Ca4 In2 Pd1 Pt3 in #1; PET-OMAD-S (machine-learned potential); bulk modulus: 72 GPa
La2 O1 Se2 in #36; SevenNet-l3i5 (machine-learned potential) (remark: doubtful: it relaxed to a cell whose proportions differ from the given one's by over 8%); bulk modulus: 63 GPa